Computed values

gallium sesquitelluride (Imm2) by HSE → computed direct band gap 1.18 eV, computed E_g^SOC 0.93 eV [measured: Ga2Te3 (defect zincblende, F-43m): band gap 1.35 eV]
CuPd3O4 (Pnnm) by r2SCAN+U → computed direct band gap 0.30 eV